Relaxed structures from a DFT study of interstitial Na at the C core of the 90° Shockley partial in SiC (F-43m)

They can include metastable forms and reference structures, such as a clean host or a free molecule. Learned potentials proposed many of the starting structures, and made any amorphous part.

The defect in the dipole's cell (C288NaSi288, charge +1), relaxed in r2SCAN:
577
Lattice="15.0888 -15.1411 0.0158 16.9147 15.1411 -0.0209 0 0 12.3218" pbc="T T T"
Si 13.843 -9.777 0.008
C 8.447 -7.868 0.015
Si 15.608 -7.257 0.006
C 15.638 -5.368 0.006
C 20.93 -5.379 0.007
Si 22.705 -4.788 0.022
Si 6.6 -4.691 0.01
Si 17.422 -4.745 0.005
C 17.513 -2.856 0.005
C 22.762 -2.893 0.022
C 27.862 -2.927 0.008
C 6.524 -2.802 0.005
C 12.189 -2.823 0.001
Si 19.296 -2.257 0
Si 2.879 -2.194 0.01
Si 14.022 -2.199 0.004
C 2.621 -0.308 0.031
C 14.277 -0.316 0.005
Si 0.82 0.322 0.003
Si 6.051 0.362 0.016
C 16.268 2.209 0.001
C 27.279 2.153 -0.002
Si 18.064 2.844 -0.002
Si 12.819 2.897 0.001
C 18.15 4.733 0.002
C 23.55 4.743 0.029
C 12.866 4.763 0.006
Si 14.628 5.376 0.004
Si 19.944 5.361 0.005
Si 25.373 5.36 0.002
C 9.342 7.242 -0.002
C 14.638 7.253 0.006
C 19.965 7.256 0.002
Si 11.106 7.848 0.02
Si 16.401 7.887 0
Si 21.752 7.896 0.006
C 11.087 9.714 0.047
C 16.367 9.773 -0.005
C 21.731 9.793 -0.005
Si 12.837 10.344 0.006
Si 18.13 10.41 -0.008
C 18.035 12.298 -0.016
Si 14.488 12.901 -0.018
Si 10.907 0.501 0.139
Si 23.57 2.89 0.086
Si 24.545 -2.329 0.167
C 25.119 -0.491 0.607
Si 8.81 0.506 1.167
C 26.619 -0.503 1.314
C 9.408 -2.731 1.449
C 13.059 -12.936 1.545
Si 14.822 -12.294 1.549
C 14.741 -10.406 1.548
C 20.032 -10.366 1.53
Si 16.51 -9.771 1.547
C 11.131 -7.885 1.545
C 16.492 -7.885 1.545
C 21.778 -7.881 1.538
Si 12.932 -7.253 1.547
Si 18.262 -7.254 1.545
C 12.963 -5.353 1.548
C 18.29 -5.371 1.544
C 7.549 -5.293 1.547
Si 20.064 -4.76 1.547
Si 9.367 -4.658 1.508
Si 14.766 -4.732 1.548
C 20.141 -2.872 1.541
Si 11.332 -2.151 1.528
Si 16.675 -2.211 1.547
C 22.138 -0.376 1.49
C 16.891 -0.321 1.542
Si 18.682 0.315 1.541
Si 30.194 0.312 1.514
C 3.263 2.229 1.532
C 13.642 2.218 1.543
C 18.938 2.198 1.538
C 8.446 2.32 1.466
Si 26.284 2.732 1.548
Si 15.416 2.849 1.544
Si 20.77 2.82 1.55
Si 4.984 2.904 1.516
Si 10.197 2.946 1.525
C 15.493 4.735 1.544
C 20.841 4.719 1.547
C 26.246 4.67 1.534
C 10.219 4.795 1.539
Si 6.698 5.402 1.508
Si 11.988 5.379 1.545
Si 17.271 5.369 1.543
C 17.291 7.259 1.541
Si 13.75 7.868 1.548
Si 19.07 7.894 1.541
C 13.72 9.745 1.549
C 19.042 9.788 1.535
Si 15.469 10.392 1.536
Si 20.821 10.434 1.535
C 15.38 12.278 1.524
Si 17.118 12.929 1.523
C 16.899 14.821 1.519
Si 11.139 -9.8 1.55
Si 23.548 -7.296 1.55
Si 7.546 -7.221 1.56
C 23.546 -5.445 1.559
Si 25.297 -4.843 1.626
C 3.827 -2.811 1.554
C 14.866 -2.839 1.551
Si 21.916 -2.282 1.553
Si 26.983 -2.34 1.557
Si 5.612 -2.142 1.567
C 5.339 -0.256 1.613
C 11.748 -0.301 1.591
Si 3.485 0.344 1.563
Si 13.487 0.327 1.562
Si 22.642 5.356 1.582
C 11.991 7.242 1.557
C 22.664 7.265 1.551
C 25.273 -2.994 1.716
C 24.378 2.114 1.654
Si 23.958 0.211 1.963
C 9.087 -0.277 2.893
Si 8.598 -2.103 3.021
C 29.289 -0.338 3.009
Si 21.319 0.272 3.033
Si 27.421 0.263 2.964
Si 7.578 2.948 3.015
C 7.58 4.803 3.043
C 15.719 -12.926 3.087
Si 17.469 -12.286 3.091
C 12.053 -10.422 3.087
C 17.397 -10.402 3.086
Si 13.839 -9.781 3.086
Si 19.152 -9.761 3.081
C 8.442 -7.882 3.095
C 13.824 -7.887 3.086
C 19.133 -7.888 3.083
Si 15.609 -7.257 3.085
Si 20.896 -7.276 3.081
Si 10.238 -7.229 3.083
C 15.644 -5.367 3.085
C 20.904 -5.417 3.086
C 10.255 -5.303 3.07
Si 22.67 -4.851 3.092
Si 12.078 -4.704 3.088
Si 17.428 -4.739 3.085
Si 6.652 -4.633 3.094
C 22.674 -3.02 3.089
C 27.858 -2.909 3.103
C 12.158 -2.806 3.098
C 17.527 -2.849 3.083
C 6.646 -2.668 3.091
Si 2.871 -2.197 3.088
Si 14.012 -2.193 3.095
Si 19.315 -2.228 3.083
C 2.629 -0.306 3.086
C 14.277 -0.309 3.119
C 19.526 -0.336 3.064
Si 0.832 0.323 3.07
Si 10.857 0.346 3.092
Si 16.074 0.324 3.1
C 11.011 2.236 3.061
C 16.274 2.211 3.084
C 21.648 2.159 3.101
C 27.248 2.163 3.061
C 5.822 2.353 3.068
Si 18.071 2.846 3.084
Si 29.041 2.821 3.058
Si 12.784 2.854 3.078
C 12.845 4.734 3.084
C 18.155 4.737 3.082
C 23.543 4.687 3.128
Si 25.354 5.333 3.086
Si 9.343 5.398 3.074
Si 14.616 5.361 3.084
Si 19.949 5.366 3.088
C 14.631 7.242 3.086
C 9.34 7.253 3.082
C 19.975 7.268 3.081
Si 11.109 7.844 3.102
Si 16.397 7.881 3.081
Si 21.768 7.915 3.088
C 11.095 9.698 3.129
C 16.364 9.768 3.076
C 21.762 9.833 3.076
Si 12.833 10.352 3.095
Si 18.127 10.407 3.073
C 18.031 12.295 3.063
Si 14.475 12.913 3.055
Si 6.016 0.503 3.215
Si 23.523 2.767 3.191
Si 24.36 -2.368 3.271
C 23.837 -0.524 3.758
Si 8.105 0.512 4.251
C 22.294 -0.504 4.408
C 26.737 -0.383 4.542
C 8.437 2.321 4.55
C 13.043 -12.939 4.619
Si 14.815 -12.3 4.625
C 14.737 -10.409 4.627
C 20.031 -10.363 4.63
Si 11.152 -9.779 4.628
Si 16.507 -9.774 4.627
C 11.14 -7.873 4.622
C 16.489 -7.887 4.626
C 21.779 -7.88 4.622
Si 18.26 -7.256 4.623
Si 23.548 -7.286 4.638
Si 7.543 -7.229 4.636
Si 12.936 -7.248 4.625
C 12.97 -5.353 4.622
C 18.287 -5.376 4.625
C 23.546 -5.429 4.644
C 7.549 -5.3 4.632
Si 20.059 -4.77 4.625
Si 9.363 -4.662 4.623
Si 14.773 -4.731 4.625
C 20.132 -2.893 4.623
C 3.81 -2.83 4.622
C 14.88 -2.842 4.626
C 9.399 -2.735 4.619
Si 21.902 -2.334 4.614
Si 26.967 -2.278 4.629
Si 16.69 -2.206 4.625
Si 5.577 -2.143 4.628
C 16.926 -0.319 4.626
Si 3.424 0.336 4.644
Si 18.725 0.316 4.613
Si 30.165 0.309 4.567
C 3.256 2.229 4.621
C 13.629 2.221 4.624
C 18.941 2.205 4.622
Si 15.413 2.848 4.622
Si 20.765 2.824 4.627
Si 26.343 2.809 4.634
Si 4.98 2.91 4.62
Si 10.192 2.901 4.599
C 15.49 4.734 4.623
C 20.836 4.723 4.629
C 26.28 4.712 4.619
C 10.215 4.767 4.609
Si 6.7 5.4 4.594
Si 11.983 5.368 4.627
Si 17.27 5.367 4.622
C 11.989 7.234 4.638
C 17.289 7.256 4.621
C 22.663 7.262 4.63
Si 13.75 7.863 4.627
Si 19.068 7.889 4.621
C 13.721 9.738 4.627
C 19.039 9.781 4.613
Si 15.467 10.394 4.614
Si 20.816 10.425 4.614
C 15.377 12.284 4.6
Si 17.117 12.931 4.6
C 16.897 14.824 4.582
Si 25.305 -4.833 4.684
C 25.283 -2.979 4.741
Si 11.289 -2.154 4.652
C 5.166 -0.282 4.681
C 11.564 -0.269 4.697
Si 13.421 0.34 4.653
C 24.557 2.141 4.738
Si 22.643 5.347 4.652
Si 25 0.261 4.965
C 7.825 -0.284 5.96
Si 21.503 0.262 6.049
Si 8.318 -2.137 6.093
C 19.625 -0.338 6.108
C 29.37 -0.341 6.12
Si 27.579 0.261 6.073
C 21.686 2.16 6.139
C 5.874 2.257 6.144
Si 29.051 2.831 6.15
Si 7.587 2.934 6.102
C 7.579 4.79 6.128
Si 9.344 5.385 6.148
C 18.036 12.298 6.143
Si 14.479 12.904 6.139
C 15.714 -12.926 6.167
Si 17.463 -12.284 6.17
C 12.056 -10.415 6.169
C 17.397 -10.397 6.167
Si 13.84 -9.777 6.169
Si 19.15 -9.743 6.163
C 8.443 -7.881 6.176
C 13.824 -7.883 6.167
C 19.138 -7.869 6.164
Si 15.609 -7.254 6.167
Si 20.908 -7.256 6.163
Si 10.242 -7.239 6.163
C 15.644 -5.364 6.167
C 20.929 -5.38 6.168
C 10.271 -5.328 6.15
Si 22.702 -4.79 6.183
Si 6.6 -4.692 6.171
Si 12.088 -4.715 6.162
Si 17.431 -4.735 6.166
C 22.756 -2.901 6.184
C 27.852 -2.92 6.164
C 6.525 -2.803 6.166
C 12.19 -2.824 6.162
C 17.535 -2.845 6.164
Si 2.879 -2.194 6.17
Si 14.026 -2.198 6.165
Si 19.331 -2.222 6.157
C 2.622 -0.307 6.19
C 14.283 -0.314 6.166
Si 0.822 0.322 6.16
Si 16.079 0.323 6.156
Si 6.052 0.362 6.176
C 16.272 2.211 6.162
C 27.271 2.156 6.161
C 11.067 2.346 6.154
Si 18.071 2.845 6.159
Si 23.541 2.76 6.223
Si 12.818 2.899 6.162
C 18.151 4.734 6.164
C 23.548 4.684 6.188
C 12.866 4.764 6.167
Si 25.353 5.334 6.164
Si 14.627 5.377 6.165
Si 19.945 5.359 6.167
C 9.342 7.24 6.157
C 14.638 7.253 6.166
C 19.966 7.255 6.163
Si 11.106 7.847 6.18
Si 16.401 7.887 6.16
Si 21.754 7.892 6.167
C 11.086 9.712 6.207
C 16.367 9.773 6.155
C 21.731 9.791 6.156
Si 12.833 10.349 6.164
Si 18.131 10.41 6.152
Si 24.527 -2.329 6.331
Si 10.905 0.502 6.3
C 25.066 -0.501 6.768
Si 8.809 0.506 7.328
C 26.607 -0.499 7.472
C 9.408 -2.732 7.609
C 22.169 -0.381 7.643
C 8.446 2.32 7.627
C 13.061 -12.935 7.701
Si 14.823 -12.293 7.707
C 14.742 -10.405 7.707
C 20.032 -10.366 7.691
Si 11.136 -9.801 7.71
Si 16.51 -9.77 7.707
C 11.131 -7.886 7.707
C 16.493 -7.884 7.706
C 21.777 -7.882 7.699
Si 12.932 -7.253 7.708
Si 18.263 -7.251 7.705
Si 23.549 -7.298 7.71
Si 7.545 -7.226 7.718
C 12.965 -5.352 7.708
C 18.293 -5.369 7.706
C 23.546 -5.449 7.718
C 7.549 -5.296 7.707
Si 20.067 -4.755 7.708
Si 9.367 -4.659 7.668
Si 14.77 -4.73 7.708
C 20.149 -2.868 7.705
C 3.827 -2.811 7.714
C 14.874 -2.837 7.71
Si 21.924 -2.276 7.714
Si 26.975 -2.338 7.711
Si 11.332 -2.151 7.687
Si 16.688 -2.206 7.702
Si 5.612 -2.142 7.728
C 11.748 -0.3 7.75
C 16.923 -0.319 7.689
Si 3.486 0.344 7.723
Si 13.487 0.328 7.719
Si 18.743 0.312 7.66
Si 30.199 0.313 7.658
C 3.263 2.229 7.692
C 13.641 2.219 7.703
C 18.955 2.2 7.692
Si 26.277 2.729 7.707
Si 20.79 2.809 7.696
Si 4.984 2.904 7.676
Si 10.197 2.946 7.686
Si 15.417 2.851 7.702
C 15.493 4.736 7.704
C 20.845 4.712 7.705
C 26.246 4.667 7.698
C 10.219 4.795 7.7
Si 22.651 5.336 7.725
Si 6.698 5.401 7.669
Si 11.988 5.379 7.706
Si 17.271 5.37 7.703
C 11.991 7.242 7.717
C 17.291 7.259 7.702
C 22.667 7.256 7.709
Si 13.75 7.868 7.707
Si 19.07 7.894 7.7
C 13.72 9.744 7.705
C 19.042 9.788 7.695
Si 15.469 10.391 7.694
Si 20.821 10.434 7.694
C 15.381 12.277 7.678
Si 17.119 12.929 7.68
C 16.902 14.821 7.672
Si 25.297 -4.845 7.784
C 5.339 -0.256 7.773
C 24.384 2.108 7.812
C 25.27 -2.999 7.873
Si 23.918 0.236 8.016
C 9.087 -0.277 9.053
Si 27.469 0.264 9.087
C 15.719 -12.926 9.247
C 12.056 -10.42 9.247
C 17.398 -10.402 9.247
Si 13.841 -9.78 9.246
Si 19.152 -9.761 9.242
C 13.825 -7.886 9.246
C 19.133 -7.888 9.244
Si 15.61 -7.256 9.246
Si 20.896 -7.276 9.242
Si 10.239 -7.226 9.243
C 15.644 -5.366 9.246
C 20.905 -5.416 9.248
C 10.256 -5.301 9.231
Si 12.079 -4.703 9.247
Si 17.429 -4.738 9.245
C 22.681 -3.028 9.247
C 17.528 -2.849 9.244
Si 2.872 -2.197 9.248
Si 19.315 -2.226 9.24
Si 8.598 -2.103 9.181
C 2.63 -0.306 9.246
C 19.525 -0.334 9.222
C 29.316 -0.339 9.155
Si 0.833 0.323 9.227
Si 16.079 0.323 9.242
Si 21.319 0.271 9.161
C 11.011 2.237 9.221
C 16.276 2.21 9.239
C 27.259 2.161 9.218
C 5.822 2.353 9.229
Si 18.074 2.843 9.232
Si 29.049 2.823 9.215
Si 7.577 2.948 9.176
Si 12.784 2.854 9.238
C 12.845 4.734 9.245
C 18.156 4.735 9.241
C 7.58 4.803 9.204
Si 25.357 5.338 9.243
Si 9.343 5.398 9.235
Si 14.616 5.361 9.244
Si 19.951 5.364 9.241
C 14.63 7.242 9.246
C 9.34 7.252 9.244
C 19.976 7.267 9.24
Si 16.397 7.881 9.241
Si 21.769 7.914 9.242
C 16.363 9.769 9.236
C 21.762 9.833 9.234
Si 12.837 10.345 9.249
Si 18.127 10.407 9.233
C 18.031 12.296 9.223
Si 14.484 12.91 9.209
Si 17.469 -12.285 9.252
C 8.443 -7.879 9.255
Si 22.673 -4.855 9.25
Si 6.652 -4.633 9.252
C 27.867 -2.917 9.251
C 12.159 -2.805 9.257
C 6.646 -2.668 9.252
Si 14.014 -2.192 9.251
C 14.28 -0.309 9.272
Si 10.857 0.346 9.252
C 21.656 2.158 9.263
Si 23.538 2.772 9.335
C 23.547 4.691 9.289
Si 11.11 7.843 9.263
C 11.097 9.697 9.289
Si 24.363 -2.362 9.421
Si 6.015 0.503 9.376
C 23.882 -0.515 9.873
Si 8.105 0.512 10.412
C 22.21 -0.542 10.537
C 26.865 -0.419 10.681
Si 18.681 0.318 10.746
Si 30.176 0.309 10.726
C 8.437 2.321 10.711
C 16.902 14.823 10.741
C 13.047 -12.94 10.779
Si 14.818 -12.3 10.786
C 14.738 -10.409 10.788
C 20.031 -10.362 10.791
Si 11.163 -9.77 10.787
Si 16.508 -9.774 10.787
C 11.144 -7.867 10.783
C 16.489 -7.888 10.787
C 21.78 -7.879 10.783
Si 18.259 -7.258 10.784
Si 23.55 -7.286 10.799
Si 7.545 -7.223 10.794
Si 12.939 -7.245 10.785
C 12.97 -5.351 10.783
C 18.284 -5.378 10.787
C 23.55 -5.428 10.806
C 7.549 -5.297 10.792
Si 20.056 -4.774 10.786
Si 25.308 -4.832 10.843
Si 9.364 -4.66 10.783
Si 14.771 -4.732 10.785
C 20.123 -2.895 10.789
C 3.809 -2.83 10.783
C 14.875 -2.843 10.785
C 9.4 -2.734 10.779
Si 21.898 -2.352 10.767
Si 26.997 -2.312 10.784
Si 11.289 -2.154 10.812
Si 16.68 -2.21 10.781
Si 5.577 -2.143 10.788
C 5.165 -0.282 10.842
C 16.904 -0.322 10.779
Si 3.422 0.336 10.806
Si 13.423 0.339 10.809
C 3.256 2.229 10.782
C 13.63 2.22 10.783
C 18.932 2.201 10.779
Si 15.414 2.846 10.779
Si 20.755 2.827 10.777
Si 26.37 2.834 10.789
Si 4.98 2.91 10.781
Si 10.192 2.901 10.76
C 15.491 4.733 10.783
C 20.836 4.726 10.788
C 26.292 4.729 10.78
C 10.215 4.767 10.77
Si 6.7 5.4 10.755
Si 11.983 5.368 10.788
Si 17.271 5.366 10.781
Si 22.637 5.364 10.795
C 11.989 7.234 10.8
C 17.289 7.255 10.781
C 22.662 7.27 10.788
Si 13.75 7.862 10.788
Si 19.068 7.889 10.78
C 13.722 9.737 10.787
C 19.038 9.781 10.773
Si 15.468 10.393 10.775
Si 20.815 10.425 10.773
C 15.379 12.284 10.76
Si 17.12 12.931 10.76
C 25.296 -2.972 10.895
C 11.566 -0.269 10.856
C 24.599 2.172 10.888
Si 25.214 0.232 10.971
Na 23.346 0.59 12.009
C 7.825 -0.284 12.121
C 15.713 -12.927 12.33
Si 17.463 -12.284 12.332
C 12.059 -10.414 12.33
C 17.397 -10.397 12.329
Si 19.15 -9.743 12.324
C 13.824 -7.883 12.328
C 19.139 -7.869 12.325
Si 20.909 -7.256 12.323
Si 10.247 -7.231 12.324
C 10.272 -5.324 12.311
Si 12.089 -4.713 12.323
Si 8.318 -2.136 12.254
C 19.483 -0.365 12.29
C 29.392 -0.343 12.287
Si 21.208 0.237 12.295
Si 16.066 0.322 12.316
Si 27.618 0.261 12.256
C 21.635 2.164 12.31
C 5.874 2.257 12.305
C 11.068 2.346 12.315
Si 29.059 2.832 12.312
Si 7.587 2.934 12.263
C 7.579 4.791 12.289
Si 9.345 5.386 12.309
